DFT results

Q: What does EAM (force field) give for TaW2Mo2 (R-3m)?
A: The lowest optical phonon frequency at Γ (imaginary shown as negative) is 134.0 cm^-1.

Task: estimate the DFT-PBEsol result for a (110)-oriented MgBeSe$_2$ surface (I-42d, No. 122) (8.0 Å slab).
Answer: VBM depth below vacuum 6.14 eV

Q: What does hybrid DFT (HSE06) give for Zn on the Cd site ($\mathrm{Zn_{Cd}}$) in wurtzite CdSe (P6$_3$mc, No. 186) (Zn doping level: 6.25%)?
A: The cell parameter a is 4.327 Å, the unit-cell parameter c is 7.058 Å, the average of the 4 shortest interatomic distances from the doping site is 2.498 Å and the relative change in volume per atom is -1.393 %.

Task: estimate the DFT (r2SCAN) result for a (11-20)-oriented HfTaVC$_2$ surface (R3m, No. 160) (9.3 Å slab).
Answer: WF 3.29 eV